Calculated properties

bare anatase TiO2(001), etch step NF3(g) → 2 F (each on 1 Ti) + NF (on 1 O), with the surface's Ti-O and Ti-O parted (NF3 breaking its N-F bond), 1.28 nm² cell by r2SCAN+rVV10 (remark: the surface is metastable, as it has a lower form) -> Bader atomic charge of the reacting titanium atom in the transition-state structure 2.31 e, Bader atomic charge of the reacting oxygen atom in the transition-state structure -1.09 e, Bader atomic charge of the reacting nitrogen atom in the transition-state structure 0.89 e, Bader atomic charge of the reacting fluorine atom in the transition-state structure -0.42 e
adsorbate-free TiN(100), reaction Ta(NMe2)5 → Ta(NMe2)4* + NMe2* (dissociative adsorption), 1.16 nm² cell by r2SCAN+rVV10 (remark: crowded by its periodic images; its electronic state is in doubt) -> q_B(reacting Ti, TS) 1.91 e, q_B(reacting Ta, TS) 2.25 e